Calculated properties

SiH3(NEt2) adsorbed on hydroxylated monoclinic HfO2(-111), with 2.3 terminal OH and 2.3 bridging OH per nm², non-dissociative adsorption, θ = 0.76 nm⁻² | r²SCAN+rVV10 (remark: not checked against measurements) | E_slab+ads − E_slab − E_ads,free: -1.55 eV
reaction MoCpCl2* → MoCpCl* + Cl* on Mo(110) | RPBE//rev-vdW-DF2 (remark: the saddle has no imaginary mode on a rigid slab; the saddle is mainly another motion than the bond's breaking) | activation barrier relative to the adsorbed reactant: 0.19 eV